Computed values

Crystal  Space group  Theory  V/N [Å³ per atom]
tetragonal Rh₄TiTa₃  #139  PBEsol  15